Formula & Symmetry & System & Functional & Result \\
\hline
ordered Sc$_{1.5}$In$_{1.5}$NO$_{3}$F$_{8}$ & P$\bar{1}$, #2 & start: r²SCAN & G0W0 from r2SCAN & smallest direct energy gap from single-shot GW with r²SCAN orbitals and eigenvalues 8.06 eV; difference between the direct and fundamental band gaps (G0W0 from r2SCAN) 0.07 eV \\
LaSc3InN5 & P1 & - & DFT (r2SCAN) & volumetric mass density 5.26 g/cm3; energy relative to competing phases 71 meV atom⁻¹; cohesive energy of the solid 5.80 eV per atom; electronic DOS g(E$_{F}$) 0.17 per eV per atom \\
Ag$_{5}$(BF$_{4}$)$_{2}$F$_{4}$ & P$\bar{1}$, #2 & (110) surface & DFT (r2SCAN) & surface energy γ 0.3 J/m^2 \\
Ti$_{4}$N & Cmmm, #65 & (010) surface & DFT (r2SCAN) & work function Φ 3.9 eV \\
Ag$_{2}$(BF$_{4}$)F$_{2}$ & Pm, #6 & - & r2SCANh & calculated smallest direct band-gap energy E$_{g}$,dir 1.06 eV; volumetric mass density 3.96 g/cm3 \\
HfTiSe3 & P-1 & - & r2SCAN+rVV10 & E$_{f}$ -1.4 eV per atom \\
MnRhAuAl$_{2}$ & I4mm, #107 & - & DFT (r2SCAN) & maximum on-site magnetic moment 3.72 μB; saturation magnetization 0.00 T; magnitude of the spin polarization at the Fermi level 0.00 %; ferromagnetic stabilization energy relative to the lowest competing magnetic order -6 meV per magnetic atom \\
HfCuSi & Pnma, #62 & (001) surface & DFT (r2SCAN) & surface energy γ 2.1 J/m^2 \\